First-principles data

B2 La1 O6 Sc1 (R-3), no spin by r²SCAN => bulk modulus B 144 GPa
KRhPtSb2 (P4/nmm) by r²SCAN => bulk modulus B 31 GPa
Ba2 Ce1 O6 Ta1 (C2/m) by r²SCAN => bulk modulus B 134 GPa
MgZn2-type KPb<sub>2</sub> by r²SCAN => bulk modulus B 26 GPa
La2 N11 Sc3 Ta4 (C2/m), no spin by GGA-PBE => bulk modulus B 213 GPa
Ag2 Ge1 K1 Te4 (I-42m) by r²SCAN => bulk modulus B 29 GPa
CsCl-type ScZn by r²SCAN => bulk modulus B 83 GPa
Cs2 F6 K1 Tl1 (Fm-3m) by r²SCAN => bulk modulus B 35 GPa